Computed values

a-HfO2 with OH coverage of 6.7 nm⁻², surface Hf atom (bonded to 6 O, and to N of the adsorbate; 3.2 Å below the adsorbate-free surface's top heavy atom) beside intact adsorbed HNEtMe, areal coverage of 0.84 per square nanometer by r2SCAN ΔSCF on r2SCAN+rVV10 geometries (remark: its lab check passed, but had no case like this; one small patch, and a learned potential made the glass; less sure for a transition metal in a compound) → core-level Hf 4f7/2 binding-energy shift (relative to the substrate's own line) 0.21 eV, initial-state part of the Hf 4f7/2 shift (relative to the substrate's own line) 0.16 eV, final-state (screening) part of the Hf 4f7/2 shift (relative to the substrate's own line) 0.05 eV
4H-SiC (P63mc), C on Si's site next to a vacancy of Si, on the hexagonal site of Si and the quasi-cubic site of Si, net spin 2 μB at charge 0 and 3 μB at charge -1, in a metastable form at charge 0 by HSE06 (remark: may be a broken-symmetry spin state; the spin is unsure; such values missed their lab check) → relaxation energy (charge 0, from the geometry of charge -1) 0.24 eV, Huang Rhys factor (charge 0, from the geometry of charge -1) 3.5, effective phonon energy (charge 0, along the 0/-1 configuration coordinate) 55 meV, relaxation energy (charge -1, from the geometry of charge 0) 0.23 eV, Huang Rhys factor (charge -1, from the geometry of charge 0) 3.4, effective phonon energy (charge -1, along the 0/-1 configuration coordinate) 54 meV
amorphous La2Si2O7, one H2 molecule, at one cell's lowest site, centred 2.39 Å from the nearest atom of the undisturbed glass, closest contact H to O 2.21 Å by PBE0-D3(BJ) on r2SCAN+rVV10 geometries (remark: not checked against measurements; a learned potential made the glass) → solution energy (from the free gas, negative if bound) 0.01 eV
Ni2Si (Pnma), Pd impurity, chemical potentials bounded by the elemental phases or spontaneous vacancy formation, competing compounds not considered by PBEsol on r2SCAN geometries (remark: not checked against measurements; this route is in doubt) → equilibrium activation energy of diffusion as an interstitial, from its most stable site (Ni-rich) 4.40 eV, equilibrium activation energy of diffusion as an interstitial, from its most stable site (Si-rich) 5.31 eV